DFT results

According to r2SCAN+U, CuCdO2 (C2/m) (temperature: 300) has a four-phonon contribution to the total scattering rate of heat-carrying phonons at 300 K (BTE, r2SCAN+U) of 8.0 % and a phonon mean free path at 50% cumulative lattice thermal conductivity at 300 K (BTE, r2SCAN+U) of 33.0 nm.